SnB<sub>2</sub>TiS<sub>6</sub> (No. 148) (+1% biaxial strain in (0001), no Poisson relaxation) was studied in DFT (r2SCAN), where its strain energy equals 2.068 meV atom⁻¹ and its average of the two in-plane principal stresses (tension taken as positive) equals 1.617 GPa.

Within AM05, CsRbV<sub>2</sub>N<sub>4</sub> (No. 216) (uniaxial [110] strain of +1%) is found to have a strain energy of 0.596 meV atom⁻¹ and a stress along the uniaxial loading direction (positive for tension) of 1.131 GPa.